Simulation summary

DFT-r2SCAN gives the Ru2Si/InGaP2(110) interface an energy per unit interface area of 0.434 J/m². r²SCAN+rVV10 gives P6_3/mmc Sr(0001) deposited on Cmc2_1 Zn2PN3(100) a d_min (film–substrate) of 2.42 angstrom and an interface dipole of -0.993 eV. r²SCAN+rVV10 gives R3m GeTe(11-20) deposited on C2/m MgV2O6(001) a work of separation (WoS) of 0.278 J/m², a d_min (film–substrate) of 2.08 angstrom and an interface dipole of -0.342 eV. r²SCAN+rVV10 gives P6_3/mmc Hf(0001) deposited on P6_3/mmc MoTe2(0001) a d_min (film–substrate) of 2.92 angstrom and an interface dipole of 0.312 eV. r²SCAN+rVV10 with HSE06 band edges gives Cc Cu2GeS3(010) on R-3m KErS2(10-11) (remark: 4f levels left out) an Ev(Cu2GeS3) - Ev(KErS2) of 1.23 eV and an Ec(Cu2GeS3) - Ec(KErS2) of -0.737 eV. r²SCAN+rVV10 predicts that Imm2 Cu2SnTe3(010) deposited on P4_12_12 TeO2(101) has a d_min (film–substrate) of 1.99 angstrom and an interface dipole of 0.138 eV. r²SCAN+rVV10 with HSE06 band edges predicts that Pnma Sn2S3(001) on P42/n Ag4SiO4(101) has an Ev(Sn2S3) - Ev(Ag4SiO4) of 0.225 eV and an Ec(Sn2S3) - Ec(Ag4SiO4) of -0.349 eV. r²SCAN+rVV10 predicts that C2/m TaAs2(20-1) deposited on Fddd SrN6(113) has a d_min (film–substrate) of 2.16 angstrom and an interface dipole of 1.21 eV. DFT-r2SCAN gives a (01-18) slab of TiNb2C2 (R-3m) a work function Φ of 3.71 eV. r²SCAN+rVV10 gives Pnma MgB4(100) deposited on F-43m AlSb(111)B, coincidence cell 2 a work of separation (WoS) of 1.21 J/m² and a d_min (film–substrate) of 2.11 angstrom. r²SCAN+rVV10 gives the Pd(111)–MgTiO3(0001) interface an equilibrium interfacial distance d0 of 2.16 angstrom. r²SCAN+rVV10 predicts that the Pb(001)–AlF3(11−20) interface has an equilibrium interfacial distance d0 of 2.79 angstrom.